DFT results

1. BaPdCuGa (space group No. 160), -3% isotropic strain within the (0001) plane: PET-OMAD-S (machine-learned potential) E(ε) − E(0) 16.30 meV per atom, half-trace of the in-plane stress tensor (compression negative) -3.801 GPa
2. Ba<sub>2</sub>MnO<sub>2</sub>Cl<sub>2</sub> (space group No. 139): rVV10 (remark: not the ground state) bulk modulus 56 GPa